crystal; case; theory; nearest W neighbor distance of the Si solute [Å]; Bader charge of solute Si [e]; Voronoi volume of the Si solute [Å3]
Si at the W Σ3 (111) symmetric tilt GB with [1-10] tilt axis (bcc); most stable site, one solute atom per 0.70 nm²; r2SCAN; 2.29; -0.08; 13.7